First-principles data

When Ta at an interstitial site (Ta(i)) in monoclinic HfO2 (P21/c, #14) (in the q = +1 charge state) is calculated with DFT-r2SCAN, the Q_Hf (Bader, single atom at r = 2.8 Å from the defect centre) is 2.55 e, the average partial charge from Bader analysis of 2 hafnium atoms 2.9 Å away from the defect center is 2.55 e, the Q_O (Bader, single atom at r = 3.2 Å from the defect centre) is -1.36 e and the average partial charge from Bader analysis of 2 hafnium atoms 3.3 Å away from the defect center is 2.64 e.